Simulation summary

HSE06-D3(BJ)//r2SCAN+rVV10 gives the reaction O-H* + Ru(dmbd)(CO)3 → O-Ru(CO)3(dmbd·H)* (Ru(dmbd)(CO)3 = tricarbonyl(2,3-dimethylbutadiene)ruthenium) at a full inhibitor layer of acetic acid (bound by AcOH + OH* → C2H3O2* + H2O; 3.4 per nm²), less one molecule per cell, on amorphous SiO₂ surface bearing 4.1 OH groups per nm² (1.45 nm² cell) (remark: not checked against measurements; one patch of a glass that a learned potential made; the slab has a lower form) a transition-state level, with the zero of energy at the separated reactants of 0.67 eV, an activation barrier from the adsorbed state of 1.43 eV and a ΔE, separated reactants → adsorbed products of -0.33 eV.

rev-vdW-DF2//r2SCAN+rVV10 predicts that the reaction HfCp(NMe2)3 → Hf(C5H5)(NMe2)2* + NMe2* (HfCp(NMe2)3 = (cyclopentadienyl)tris(dimethylamido)hafnium) at a full inhibitor layer of iodoethane (bound by EtI → C2H4* + I* + ½ H2; 2.5 per nm²) on Ru(0001) (clean surface) (1.57 nm² cell) (remark: not checked against measurements; from a constrained structure, not a true saddle; the inhibitors move aside, over an unknown barrier) has a transition-state level, with the zero of energy at the separated reactants of 1.99 eV, an activation barrier from the adsorbed state of 2.73 eV and an increase in TS energy caused by the inhibitor, relative to the uninhibited surface, each at its best site of 3.76 eV.

optB88-vdW//r2SCAN+rVV10 gives the reaction O-[C3H9Si]* + MoO2Cl2 → O-MoO2Cl* + [C3H9Si]Cl at a full inhibitor layer of (diethylamino)trimethylsilane (bound by SiMe3(NEt2) + H* → SiC3H9* + C4H11N; 2.7 per nm²), less one molecule per cell, on amorphous Al₂O₃ surface bearing 7.2 OH groups per nm² (1.11 nm² cell) (remark: not checked against measurements; one patch of a glass that a learned potential made; the slab has a lower form) a transition-state level, with the zero of energy at the separated reactants of 0.09 eV, an activation barrier from the adsorbed state of 1.29 eV, a ΔE, separated reactants → adsorbed products of -0.80 eV and a ΔE, separated reactants → separated products of -0.15 eV.

optB88-vdW//r2SCAN+rVV10 gives the reaction N-H* + SiH2I2 → N-SiH2I* + HI on amorphous Si3N4 with 4.3 NH2 and 4.3 NH per nm² (1.16 nm² cell) (remark: r2SCAN+rVV10 missed its lab check on barriers; its edge-sharing tetrahedra may be unusually reactive; one patch of a glass that a learned potential made; the slab has a lower form) a transition-state level, with the zero of energy at the separated reactants of -0.66 eV.